Calculations on Sb on Ga's site in beta-Ga2O3 [C2/m] (charge 0, on the Ga site with 6 O at 1.94 to 2.07 Å, atom: O with 3 Ga at 1.85 to 1.96 Å, 3.3 Å from the defect) with r²SCAN yield a net Bader charge on O in the ground state of -1.30 e and a change in O Bader charge relative to the perfect crystal of 0.00 e.
With r2SCAN on r2SCAN+rVV10 geometries, we obtain for an O atom (in C9H17HfN2O3; bonded to O and C; accepting an H bond from O) of the adsorbed product of the step O-Hf(C5H5)(NMe2)2* + O3 → O-Hf(C5H5)(NMe2)(NMeCH2-OOOH)* (earlier: HfCp(NMe2)3 binds at O-H and loses NMe2 as HNMe2) on low-cristobalite SiO₂ (101) facet terminated by single silanols at 4.9/nm² (coverage 0.61 per nm²) (remark: the product may have lower forms) an O Bader charge (ground state) of -0.56 e.
With r2SCAN on r2SCAN+rVV10 geometries, we obtain for a surface O atom (bonded to Zn, and to Ta of the adsorbate; 0.3 Å below the adsorbate-free surface's top heavy atom) beside reacted Ta(NMe2)5 (split into C8H24N4Ta (on Ga and O) and C2H6N (on Ga)) on clean amorphous InGaZnO₄ (coverage 0.86 per nm²) (remark: one small patch, and a learned potential made the glass; other products may be lower) an O Bader charge (ground state) of -1.21 e and a net Bader charge of the core-ionized oxygen atom, core-hole charge included of -0.77 e.
Calculations on an O atom (bonded to H and O; donating an H bond to N) of intact adsorbed H2O2 on clean (10-10)-oriented AlN surface (coverage 1.08 per nm²) with r2SCAN on r2SCAN+rVV10 geometries (remark: at best metastable, as a reacted form is lower) yield an O Bader charge (ground state) of -0.58 e.